{"formula": "C12H24N10O8Zn", "sg": "P-1", "xc": "r2SCAN+rVV10", "E_form [eV/atom]": -0.42}
{"formula": "PtFeLa2Si4", "sg": "Amm2", "xc": "r2SCAN meta-GGA", "E_form [eV/atom]": -0.81}
{"formula": "C14H19N7", "sg": "P-1", "xc": "r2SCAN+rVV10", "E_form [eV/atom]": 0.00}
{"formula": "Nb8W2Mo", "sg": "C2/m", "xc": "r2SCAN meta-GGA", "E_form [eV/atom]": -0.04}
{"formula": "Sn3AlPd4Sr2", "sg": "P-4m2", "xc": "r2SCAN meta-GGA", "E_form [eV/atom]": -0.75}
{"formula": "LaSe2", "sg": "Pma2", "xc": "r2SCAN+rVV10", "E_form [eV/atom]": -2.04}
{"formula": "C8H6O5Pb", "sg": "P21/c", "xc": "r2SCAN+rVV10", "E_form [eV/atom]": -0.61}
{"formula": "NpAsP", "sg": "P4/nmm", "xc": "r2SCAN meta-GGA", "E_form [eV/atom]": -0.99}